Simulation summary

We ran MACE-MPA-0 (machine-learned potential) on NiCoFe (P2/m) (uniaxial strain ε = +1.6% along [001]) and found that its mean atomic volume is 11 Å^3/atom.
We ran DFT (r2SCAN) on Al$_2$GaBN$_4$ (Pm) (external pressure of 3 GPa) and found that its mean atomic volume is 9 Å^3/atom.
We ran PBE+D3(BJ) on Pt$_2$VSe$_6$ (C2/m) (-1.5% biaxial strain parallel to (001)) and found that its net magnetization is 0.2 μB per atom.
When Cu$_3$Mg$_3$As$_4$ (P$\bar{4}$3m) is calculated with PBEsol+D3, the DOS near E$_F$ (about ±0.2 eV) is 0.496 states/eV per atom.